DFT results

At the WC level, ordered Ge0.8Si0.2C [Cm] (uniaxial ε_[010] = +1.5%, ε_⊥ = 0) (remark: doubtful) shows a DOS within ~0.2 eV of E_F of 0.099 states/eV per atom.
According to OFR2, GaHf4GeB2 [P-6m2] (using the Hf4GaGeC2 cell parameters) has a DOS within ~0.2 eV of E_F of 0.511 states/eV per atom.
At the AM05 level, Pd6Se [R-3m] (+2% [1-100] uniaxial strain) (remark: doubtful: the average over energy may be far from the value at the Fermi level itself, and can even change the other way) shows a DOS within ~0.2 eV of E_F of 0.836 states/eV per atom.
According to HSE06, AuSbO2 [R-3m] has a DOS within ~0.2 eV of E_F of 0.606 states/eV per atom and a ⟨v_F⟩ of 4.772 10⁵ m/s.
At the PBEsol level, PdPtCaGe2 [I-4m2] shows a DOS within ~0.2 eV of E_F of 0.516 states/eV per atom, a shear modulus (VRH average) of 23.03 GPa, an aggregate Young's modulus Y (VRH) of 64.26 GPa, a C11 of 153.2 GPa, a C12 of 52.86 GPa and a C13 of 89.81 GPa.
At the SCAN+rVV10 level, Al5Pt2Ta [I4/mmm] shows a DOS within ~0.2 eV of E_F of 0.283 states/eV per atom.
At the HSE06 level, ordered ScP0.25As0.25Sb0.5 [P2/m] shows a DOS within ~0.2 eV of E_F of 0.116 states/eV per atom.
According to OFR2, MnCo2Sn [Fm-3m] has a DOS within ~0.2 eV of E_F of 0.340 states/eV per atom, a ⟨v_F⟩ of 5.292 10⁵ m/s, a spin polarisation in the vicinity of the Fermi level of 74.43 % and a highest spin moment of any atom of 3.229 μ_B. In experiments on it, the ordered moment is 3.6 μB (L2_1, for Mn).
According to r2SCAN+rVV10, NbTiSb [I4/mmm] has a DOS within ~0.2 eV of E_F of 0.669 states/eV per atom.
According to PBEsol, CoRe3 [P63/mmc] (using the Mn3Co cell parameters) has a DOS within ~0.2 eV of E_F of 0.679 states/eV per atom.
According to r2SCAN, NiPt3Fe4 [Pmmm] has a DOS within ~0.2 eV of E_F of 0.579 states/eV per atom, a spin polarisation in the vicinity of the Fermi level of -55.47 %, a shear modulus (VRH average) of 85.99 GPa, an aggregate Young's modulus Y (VRH) of 226.9 GPa, a highest spin moment of any atom of 3.276 μ_B and a Hill-averaged Poisson ratio of 0.320.
According to r2SCAN+rVV10, MnBSi [P21/m] has a DOS within ~0.2 eV of E_F of 0.176 states/eV per atom.
According to PBEsol+SOC, Pt6CaB2 [P6/mmm] (at 4.5 gigapascals) has a DOS within ~0.2 eV of E_F of 0.306 states/eV per atom.
According to N12, BiPt2BaSb [P21/m] (using the BaAu2BiSb cell parameters) (remark: doubtful) has a DOS within ~0.2 eV of E_F of 0.596 states/eV per atom.
At the r2SCAN level, tungsten monophosphide [P63/mmc] shows a DOS within ~0.2 eV of E_F of 0.775 states/eV per atom.
According to PBEsol, Nd2MnReSn2 [P-4m2] has a DOS within ~0.2 eV of E_F of 2.406 states/eV per atom, a spin polarisation in the vicinity of the Fermi level of 67.02 % and a highest spin moment of any atom of 3.042 μ_B.
According to MS1, Ni4LaSb2 [R-3m] has a DOS within ~0.2 eV of E_F of 0.691 states/eV per atom.
At the PBEsol level, SiTa [I-4m2] shows a DOS within ~0.2 eV of E_F of 0.505 states/eV per atom and a ⟨v_F⟩ of 6.364 10⁵ m/s.
According to PBEsol, Pd5Pt2 [C2/m] (+1% equibiaxial strain in (001)) has a DOS within ~0.2 eV of E_F of 1.961 states/eV per atom, a strain energy of 2.117 meV per atom and a mean in-plane stress σ_∥ (positive = tensile) of 2.321 GPa.
According to optB88-vdW, TiVGe4 [F222] (+0.8% biaxial strain in the (001) plane) has a DOS within ~0.2 eV of E_F of 0.471 states/eV per atom.
According to LDA+SOC, cobalt metastannate [R-3] has a DOS within ~0.2 eV of E_F of 0.864 states/eV per atom, a highest spin moment of any atom of 2.545 μ_B and a highest atom-resolved orbital moment m_L in absolute value of 0.227 μ_B.
At the optPBE-vdW level, Pd5Re [Cmmm] ((001)-plane biaxial strain: +2.4%, cell clamped out of plane) shows a DOS within ~0.2 eV of E_F of 1.040 states/eV per atom, a strain energy of 21.24 meV per atom and a mean in-plane stress σ_∥ (positive = tensile) of 8.623 GPa.
According to r2SCAN, Sr4In2Ge2BiAs [Pm] has a DOS within ~0.2 eV of E_F of 0.082 states/eV per atom.
According to r2SCAN, NiPd4Ru4 [I4/mmm] has a DOS within ~0.2 eV of E_F of 1.386 states/eV per atom.
At the AM05 level, tantalum monocarbide [Cmcm] (using the TaB cell parameters) shows a DOS within ~0.2 eV of E_F of 0.493 states/eV per atom and a ⟨v_F⟩ of 6.319 10⁵ m/s.
At the PBEsol level, simple cubic elemental silicon shows a DOS within ~0.2 eV of E_F of 0.422 states/eV per atom and a ⟨v_F⟩ of 13.32 10⁵ m/s.
According to r2SCAN, Al4RhIr2 [R-3m] has a DOS within ~0.2 eV of E_F of 0.404 states/eV per atom.
At the WC level, AlZn4Pt2Si [P-6m2] shows a DOS within ~0.2 eV of E_F of 0.161 states/eV per atom.
According to r2SCAN, Ni2PtFe5 [I4/mmm] has a DOS within ~0.2 eV of E_F of 0.604 states/eV per atom, a spin polarisation in the vicinity of the Fermi level of -56.07 % and a highest spin moment of any atom of 3.170 μ_B.
At the BEEF-vdW level, Al5CuNi2 [Imm2] (using the Ni2AgAl5 cell parameters) shows a DOS within ~0.2 eV of E_F of 0.456 states/eV per atom.
According to PBEsol+SOC, AlFeHf2 [P4/mmm] has a DOS within ~0.2 eV of E_F of 0.620 states/eV per atom, a highest spin moment of any atom of 1.156 μ_B and a highest atom-resolved orbital moment m_L in absolute value of 0.043 μ_B.
At the BEEF-vdW level, dimanganese boride [I4/mcm] (-1.5% [100] uniaxial strain) shows a DOS within ~0.2 eV of E_F of 0.922 states/eV per atom, a strain energy of 2.573 meV per atom and a uniaxial stress (tension positive) of -6.224 GPa.